{"formula": "magnesium- and tungsten-codoped wurtzite GaN, with 6.25% and 2.08% of cation sites occupied, respectively", "case": "σ = 0, single SQS configuration, Ga44Mg3WN48", "xc": "r²SCAN", "remark": "not checked against measurements", "open-circuit longitudinal sound velocity along the c axis [km/s]": 7.81}
{"formula": "lithium- and indium-codoped wurtzite ZnO, with 16.7% and 16.7% of cation sites occupied, respectively", "case": "σ = 0, single SQS configuration, Zn32Li8In8O48", "xc": "LDA", "remark": "not checked against measurements; the gap is narrow, which makes responses unsure", "open-circuit longitudinal sound velocity along the c axis [km/s]": 5.52}
{"formula": "zinc- and titanium-codoped wurtzite GaN, with 16.7% and 16.7% of cation sites occupied, respectively", "case": "(0001)-oriented film at 0% biaxial strain, single Ga32Zn8Ti8N48 special quasirandom structure", "xc": "GGA-PBEsol", "remark": "not checked against measurements", "open-circuit longitudinal sound velocity along the c axis [km/s]": 7.39}
{"formula": "wurtzite Al0.67Sc0.33N with 12.5% Gd on the cation sublattice", "case": "σ = 0, single SQS configuration, Al26Sc16Gd6N48", "xc": "r²SCAN", "open-circuit longitudinal sound velocity along the c axis [km/s]": 7.56}